With r2SCAN, we obtain for Pd3Sb (Pmmn) an EFG tensor eigenvalue V<sub>zz</sub> for Sb of 2.72 ×10²¹ V/m², an electric field gradient asymmetry η at the antimony nucleus of 0.87, a magnitude of the Sb quadrupole coupling constant of 35.7 MHz and a highest ν<sub>NQR</sub>(Sb) of 9.65 MHz.